AlBCaO₄ (space group Ccc2); DFT (r2SCAN); largest principal value of the r2SCAN BTE lattice thermal conductivity tensor at room temperature: 4.59 W m⁻¹ K⁻¹